orthorhombic In5Al2PAs6 (No. 44), -0.5% biaxial strain in the (001) plane | DFT-PBEsol | elastic strain energy: 0.358 meV/atom | average of the two in-plane principal stresses (tension taken as positive): -0.426 GPa
orthorhombic ordered Sn0.125Ge0.875 (No. 38), +1% uniaxial strain along [100] | PET-OMAD-S (machine-learned potential) | elastic strain energy: 0.674 meV/atom | tension-positive uniaxial stress: 0.877 GPa
monoclinic RuSTe (No. 8), +1% biaxial strain in the (001) plane | SevenNet-l3i5 (machine-learned potential) | elastic strain energy: 1.328 meV/atom | average of the two in-plane principal stresses (tension taken as positive): 1.049 GPa
trigonal ordered W0.5Mo0.5Se1.5Te0.5 (No. 156), -2.25% uniaxial strain along [1-100] | PBE+D3(BJ) | elastic strain energy: 6.021 meV/atom | tension-positive uniaxial stress: -4.114 GPa
trigonal ordered InAs0.5Sb0.5 (No. 156), -3% uniaxial strain along [0001] | DFT-PBE | elastic strain energy: 7.810 meV/atom | tension-positive uniaxial stress: -2.355 GPa
wurtzite MgTe (No. 186), +2.4% uniaxial strain along [0001], other dimensions held | DFT-PBE | elastic strain energy: 3.356 meV/atom | tension-positive uniaxial stress: 1.311 GPa
monoclinic In5AlP2As4 (No. 6), -1.6% biaxial strain in the (001) plane | DFT-PBE | elastic strain energy: 5.188 meV/atom | average of the two in-plane principal stresses (tension taken as positive): -1.966 GPa
monoclinic YGa2AlN4 (No. 6), -0.8% biaxial strain in the (001) plane | PET-OMat-S (machine-learned potential) | elastic strain energy: 1.354 meV/atom | average of the two in-plane principal stresses (tension taken as positive): -2.044 GPa
rhombohedral MoAsF (No. 160), +1.5% uniaxial strain along [1-100] | DFT (LDA) | elastic strain energy: 2.066 meV/atom | tension-positive uniaxial stress: 2.862 GPa
monoclinic TaNbN (No. 8), +3% biaxial strain in the (001) plane | PET-OMAD-S (machine-learned potential) | elastic strain energy: 24.50 meV/atom | average of the two in-plane principal stresses (tension taken as positive): 9.796 GPa
orthorhombic CoNi3Si8 (No. 65), +2.25% shear strain between [100] and [001] | MACE-MPA-0 (machine-learned potential) | elastic strain energy: 0.873 meV/atom | shear component of the stress tensor: 0.938 GPa
rutile TiO2 (P42/mnm), +3% biaxial strain in the (100) plane | DFT (LDA) | elastic strain energy: 18.14 meV/atom | average of the two in-plane principal stresses (tension taken as positive): 9.913 GPa